orthorhombic Ga3Al [Imm2] by r²SCAN → interband ε2 (0.5 eV) 208, interband ε2 (0.75 eV) 134, interband ε2 (1 eV) 74, interband ε2 (1.25 eV) 36, interband ε2 (1.5 eV) 20, interband ε2 (2 eV) 8.1
W2Ru5SiB2 [P4/mbm] by r²SCAN → interband ε2 (3 eV) 22, interband ε2 (5 eV) 16